Within DFT-r2SCAN, the (100) surface of TiPtSi (space group Pnma) is found to have an electron work function of 3.12 eV.
NdZn(110) surface (space group Pm-3m) was studied in DFT-r2SCAN, where its electron work function equals 3.17 eV.
Within r2SCAN+D4, As2SSe6(310) surface (space group C2/m) is found to have an electron work function of 5.42 eV.
Within DFT-r2SCAN, C4Nb4Sc(310) surface (space group I4/m) is found to have an electron work function of 3.62 eV.
Ga2MgSc2(100) surface (space group P4/mbm) was studied in DFT-r2SCAN, where its electron work function equals 3.87 eV.
Within DFT-r2SCAN, the (101) surface of Zr3TaN2 (space group Cmcm) is found to have an electron work function of 3.86 eV.
Within DFT-r2SCAN, Co3Sn2(02-21) surface (space group R-3m) is found to have an electron work function of 4.43 eV.
Within DFT (LDA), the (130) surface of Zr3GaO (space group Cmcm) is found to have an electron work function of 3.98 eV.
Within DFT-r2SCAN, Ir3Ti4W(100) surface (space group I4/mmm) is found to have an electron work function of 4.64 eV.
NTaTi(100) surface (space group Cmmm) was studied in DFT-r2SCAN, where its electron work function equals 3.53 eV.
NbSn(10-10) surface (space group P6_3/mmc) was studied in DFT-r2SCAN, where its electron work function equals 4.33 eV.
Within DFT-r2SCAN, N4ZnZr6(130) surface (space group Cmcm) is found to have an electron work function of 3.19 eV.
Within r2SCAN+rVV10, BiGePr(041) surface (space group Cmcm) is found to have an electron work function of 4.36 eV.
Within DFT-r2SCAN, CoGa8Sc2(101) surface (space group P4/mmm) (NSP calculation) is found to have an electron work function of 4.08 eV.
Within DFT-PBEsol, Ga2NTa3(210) surface (space group P4_132) is found to have an electron work function of 4.17 eV.
B4CrLu(021) surface (space group Cmmm) (NSP calculation) was studied in r2SCAN+rVV10, where its electron work function equals 3.65 eV.
Within DFT-r2SCAN, Ir3Sn7(111) surface (space group Im-3m) is found to have an electron work function of 4.28 eV.
Within DFT-r2SCAN, the (151) surface of MnCoB3 (space group Cmcm) is found to have an electron work function of 4.78 eV.
Within DFT-r2SCAN, Gd3Pt4Zn4(011) surface (space group Immm) is found to have an electron work function of 3.32 eV.
AgLa2N(151) surface (space group Cmcm) was studied in DFT-r2SCAN, where its electron work function equals 2.45 eV.
Within DFT-r2SCAN, the (130) surface of PaZrCo (space group Fddd) (no spin) is found to have an electron work function of 3.83 eV.
The (010) surface of TaNbV2Ni2 (space group Amm2) (no spin) was studied in DFT-r2SCAN, where its electron work function equals 4.23 eV.
AlHfTi(10-13) surface (space group P6_3/mmc) was studied in DFT-r2SCAN, where its electron work function equals 3.84 eV.
C4Nb3Zr(01-18) surface (space group R-3m) was studied in DFT-PBEsol, where its electron work function equals 3.63 eV.
Ba2Pd3(010) surface (space group Cmcm) was studied in DFT-r2SCAN, where its electron work function equals 1.92 eV.
The (11-20) surface of GdCd3 (space group P63/mmc) was studied in DFT-r2SCAN, where its electron work function equals 4.05 eV.
HfIrV(010) surface (space group Imma) was studied in DFT-r2SCAN, where its electron work function equals 4.35 eV.
Within DFT-r2SCAN, the (130) surface of HfIrCu (space group Cmcm) is found to have an electron work function of 4.20 eV.
Within DFT-r2SCAN, the (001) surface of HfVP (space group Pnma) is found to have an electron work function of 4.04 eV.
Bi2NiZr6(10-10) surface (space group P-62m) (NSP calculation) was studied in DFT-r2SCAN, where its electron work function equals 3.88 eV.
Within DFT-r2SCAN, Ir3NiSc4(103) surface (space group I4/mmm) is found to have an electron work function of 3.36 eV.
AlH2Sc2(101) surface (space group I4/mmm) was studied in DFT-r2SCAN, where its electron work function equals 3.70 eV.